DFT results

[r²SCAN+U] quadruple perovskite BiMn7O12 (Cm, #8): calculated E_g^SOC = 0.00 eV
[DFT-HSE06] In0.208Ga1.792O3 (R-3c), random alloy: calculated E_g^SOC = 4.23 eV, calculated lowest direct bandgap = 4.55 eV, calculated band gap bowing parameter = 2.06 eV